Simulation summary

Compound  Space group  System  Theory  Density of states within about 0.4 eV of the Fermi level [states/eV per atom]
Pt2AgSn4  R-3m  Sb substituting for Sn (4-fold site), 1 in 16  DFT-LDA  0.364